Task: estimate the PBEsol+DMFT result for Zn substituting for Al in Mn2CoAl (F-43m) (12.5% Zn).
Answer: maximum long-time d-shell magnetic moment in the paramagnetic phase 3.299 Bohr magnetons and maximum equal-time d-shell moment 3.516 Bohr magnetons

Task: estimate the PBEsol+DMFT result for CoRu3 (P-6m2, no. 187).
Answer: maximum long-time d-shell magnetic moment in the paramagnetic phase 0.660 Bohr magnetons and maximum equal-time d-shell moment 1.649 Bohr magnetons

Q: What does PBEsol+DMFT give for cubic CuO4Rh2 (remark: doubtful: differences from other cells or methods may come from unequal k-meshes, smearings or other settings)?
A: The maximum long-time d-shell magnetic moment in the paramagnetic phase is 0.003 Bohr magnetons and the maximum equal-time d-shell moment is 0.197 Bohr magnetons.

Task: estimate the PBEsol+DMFT result for Co8FeRuZr2 (P-4m2, no. 115).
Answer: maximum long-time d-shell magnetic moment in the paramagnetic phase 2.662 Bohr magnetons and maximum equal-time d-shell moment 2.841 Bohr magnetons

Q: What does PBEsol+DMFT give for a freestanding sheet of MoS4V?
A: The maximum long-time d-shell magnetic moment in the paramagnetic phase is 0.297 Bohr magnetons and the maximum equal-time d-shell moment is 1.791 Bohr magnetons.

Q: What does PBEsol+DMFT give for the (10-10) surface of Rb2LiCrI6 (P-3m1) (20.5 Å film)?
A: The maximum long-time d-shell magnetic moment in the paramagnetic phase is 3.377 Bohr magnetons and the maximum equal-time d-shell moment is 3.556 Bohr magnetons.

Task: estimate the PBEsol+DMFT result for the (100) surface of Ba2Ag2CoO2Se2 (I4/mmm) (4.0 Å film).
Answer: maximum long-time d-shell magnetic moment in the paramagnetic phase 2.661 Bohr magnetons and maximum equal-time d-shell moment 2.718 Bohr magnetons

Task: estimate the PBEsol+DMFT result for FPRhSr (P4/nmm, no. 129).
Answer: maximum long-time d-shell magnetic moment in the paramagnetic phase 0.103 Bohr magnetons and maximum equal-time d-shell moment 1.149 Bohr magnetons